Simulation summary

Within GGA-PBEsol, LaY4Cu (P4/mmm) (on the lattice of LaY4Ag) is found to have a resistivity at 300 K of 92.0 μΩ cm.
Within r²SCAN, Ga$_{2}$AlN$_{2}$P (P3m1, #156) (+2% (11$\bar{2}$0) biaxial strain) (remark: doubtful) is found to have a resistivity at 300 K of 26.3 μΩ cm.
Within r²SCAN, V$_{4}$InGeN$_{2}$ (P$\bar{6}$m2, #187) is found to have a resistivity at 300 K of 61.5 μΩ cm.
Mg$_{2}$Si (P4/nmm, #129) was studied in GGA-PBEsol, where its resistivity at 300 K equals 31.3 μΩ cm.
Within GGA-PBEsol, Mg$_{3}$ScAg$_{4}$ (P4/mmm, #123) is found to have a resistivity at 300 K of 11.4 μΩ cm.
NbSi (P2$_{1}$3, #198) was studied in GGA-PBEsol, where its resistivity at 300 K equals 44.8 μΩ cm.
TaNb$_{2}$C$_{2}$ (Immm, #71) was studied in r²SCAN, where its resistivity at 300 K equals 17.3 μΩ cm.
Within r²SCAN, Cu3AuN (Pm-3m, No. 221) is found to have a resistivity at 300 K of 12.2 μΩ cm.